{"compound": "PtPb", "system": "(101̄0)-oriented film, ≈11-Å-thick layer", "method": "rVV10", "remark": "doubtful: the k-mesh, or the interpolation on it, may be too coarse", "density of states within about 0.2 eV of the Fermi level [states/eV per atom]": 0.514}
{"compound": "(112̄0)-oriented Cu₅Zn₂ surface", "space_group": "R3̄m, #166", "system": "film thickness 6.6 Å", "method": "PBEsol", "density of states within about 0.2 eV of the Fermi level [states/eV per atom]": 0.370}